Calculated properties

a free-standing (010) film of 8 cation layers cut from non-polar orthorhombic (Pbcn) ZrO2, indexed on a 5.0 × 5.6 × 5.2 Å cell, bare / r²SCAN+rVV10 (remark: not checked against measurements; the Pbcn crystal isn't quite a minimum; the film left that phase as it relaxed, and what it became depends on the search) / effective CN in cation plane 1, numbered from the surface inward and averaged over both faces: 4.8 / effective CN in cation plane 2, numbered from the surface inward and averaged over both faces: 6.1 / effective CN in cation plane 3, numbered from the surface inward and averaged over both faces: 6.5 / effective CN in cation plane 4, numbered from the surface inward and averaged over both faces: 6.6
a free-standing (100) film of 7 cation layers cut from tetragonal (P42/nmc) HfO2, indexed on a 3.6 × 3.6 × 5.2 Å cell, bare / r²SCAN+rVV10 (remark: not checked against measurements) / effective CN in cation plane 1, numbered from the surface inward and averaged over both faces: 5.7 / effective CN in cation plane 2, numbered from the surface inward and averaged over both faces: 6.7 / effective CN in cation plane 3, numbered from the surface inward and averaged over both faces: 6.0 / effective CN in cation plane 4, numbered from the surface inward and averaged over both faces: 7.3
Pca2_1 Hf$_{0.5}$Zr$_{0.5}$O$_2$ (111) slab in vacuum (2 cation layers), polar axis c, Hf and Zr in alternate planes, with 1 × (OH⁻ added on the positive face and H⁺ added on the negative face) per 45 Å² cell / r²SCAN+rVV10 (remark: not checked against measurements) / effective CN in cation plane 1, counted from the surface toward which the polarization points: 6.0 / effective CN in cation plane 2, counted from the surface toward which the polarization points: 5.8